Calculated properties

NiBi (space group #63), Al-on-Ni substitution, 1 of 12 replaced
functional: GGA-PBEsol
density of electronic states g(E) within roughly 0.4 eV on either side of the Fermi level: 0.627 states/eV per atom

CuAsSe2 (space group #62)
functional: DFT-LDA
remark: doubtful: it includes the strain energy of another functional's geometry
formation energy from the elements: -0.03 eV per atom
lab value: CuAsSe2 (phase not stated): formation enthalpy = -73.8 kJ/mol (298 K, EMF)

Sc4PtIn3 (space group #123)
functional: MACE-MPA-0 (machine-learned potential)
cell volume per atom: 21.6 A^3/atom

Li2FeAlO4 (space group Pmn21), neutral O vacancy (site 1 of 3), 32-atom cell
functional: WC
calculated width of the largest electronic gap close to EF: 0.538 eV
calculated energy gap between occupied and unoccupied states: 0.000 eV

ZrTi3Nb3, thin (001)-oriented layer, ~15 Å thick, indexed on the ordered crystal's axes, outermost Zr replaced by Sc
functional: GGA-PBEsol
work function Φ: 3.23 eV

Mg14ZrAl (space group #38), Au-on-Mg substitution (site 5 of 7), 1 of 28 replaced
functional: r²SCAN
substitution energy E_sub: -1.21 eV

Pt2Sn3 (space group #194), Cd-on-Sn substitution (10-fold site), dopant: Cd, 16.7%
functional: r2SCAN+SOC
density of electronic states g(E) within roughly 0.4 eV on either side of the Fermi level: 0.300 states/eV per atom

La2Pt2NiPd7 (space group #12)
functional: GGA-PBEsol
incompressibility: 161 GPa

Cu2MoBr6 (space group R-3), sheet, 2 layers
functional: HSE06+D3(BJ)
magnetization M: 0.22 μB per atom

NbMo3S4Se4 (space group P-6m2), Sb substituting for Mo (next to 3 S and 3 Se), 8.33% Sb
functional: optB88-vdW
density of electronic states g(E) within roughly 0.4 eV on either side of the Fermi level: 0.308 states/eV per atom

TaTi2SnS8 (space group #12), neutral S monovacancy (site 2 of 4), 24-atom supercell, referenced to the pure elements
functional: rVV10
energy of formation: 2.58 eV

(100) K2NaScF6 surface (space group #87), slab thickness = 8.9 Å
functional: r2SCAN+D3(BJ)
IP: 7.14 eV